First-principles data

Formula, System, Method, Remark, Quadrupole coupling C_Q of ⁶⁷Zn [MHz]
amorphous InGaZnO4, "Zn atom (bonded to 4 O at 1.87 to 2.13 Å), defect-free, quenched sample 8", LAK on r²SCAN geometries, such values missed their lab check; a learned potential made the glass, 29.4